Simulation summary

With HSE06@PBE, we obtain for ZrSiC2 (No. 186) a calculated band gap E_g of 1.34 eV.

Calculations on MnNbO4(100) surface (No. 119) (5.9 Å film) with GGA-PBE yield a calculated band gap E_g of 0.00 eV.

With HSEsol, we obtain for InGa3Al2N6 (Cm) a calculated band gap E_g of 2.82 eV.

With GGA-PBE, we obtain for the (010) surface of YSc2N3 (Immm) (4.7 Å film) a calculated band gap E_g of 0.54 eV.